First-principles data

m-O2Zr, pair made of an aluminum-on-zirconium substitution and an oxygen-site vacancy, charge +2, spin 1/2, on the O site with 3 Zr at a mean 2.09 Å, about C1 symmetry, nucleus: Zr with 6 O at 2.02 to 2.22 Å, 2.15 Å from the atom with the most spin; HSE06 (remark: the isotropic part is numerically unsure by about 3 MHz; the isotropic part lacks core polarization); ⁹¹Zr isotropic hyperfine coupling constant 13.9 MHz